Calculated properties

PBEsol predicts that InGa3As2Sb2 [P3m1] (remark: doubtful: it includes the strain energy of another functional's geometry) has a formation energy of -0.13 eV per atom.